DFT results

With r²SCAN, we obtain for germanium dangling bond with two Ge neighbors and one O neighbor, near the interface between Ge(001) and GeO$_2$ (0.9 Å into the Ge from interface 1, total charge -1, reaction: Ge-H + H in a bond of the channel → bare Ge + H2) (remark: one path at one site in one model; the bonds that change differ from those named; not checked against measurements) an energy of the initial state relative to the neutral dangling bond alone, H2 in the gas and an electron at the conduction edge of Ge of 0.48 eV, an energy of the transition state relative to the neutral dangling bond alone, H2 in the gas and an electron at the conduction edge of Ge of 1.22 eV and an energy of the final state relative to the neutral dangling bond alone, H2 in the gas and an electron at the conduction edge of Ge of 0.14 eV.